Simulation summary

| formula | symmetry | case | functional | net unpaired spin inside the atomic Voronoi polyhedron [electrons] |
|---|---|---|---|---|
| α-quartz silicon dioxide | P3221 | defect pair of fluorine at the oxygen position and germanium at the silicon position (F_O–Ge_Si), charge 0, spin 1/2, about C1 symmetry, nucleus: F with 1 Si at 1.58 Å, part of the defect, 2.93 Å from the atom with the most spin | r2SCAN on HSE06 geometries | 0.001 |
| monoclinic hafnium dioxide | P21/c | copper in an interstitial position (Cu_i), charge +2, spin 1/2, about Ci symmetry, nucleus: Hf with 7 O at 2.04 to 2.20 Å, 2.96 Å from the atom with the most spin, mean of 2 alike | DD-PBE0 on HSE06 geometries | -0.003 |